We ran r2SCAN+rVV10 on bismuth cluster containing 3 atoms, supported on copper(111) (lowest form found, unreacted with the surface) (remark: this method missed its lab check) and found that its cluster binding energy per atom vs. separated adatoms on the surface (positive = bound) is 0.26 eV, its detachment energy of one atom to an isolated adatom is 0.47 eV and its per-atom atomisation energy of the adsorbed cluster into gas-phase atoms, leaving the clean slab is 3.24 eV.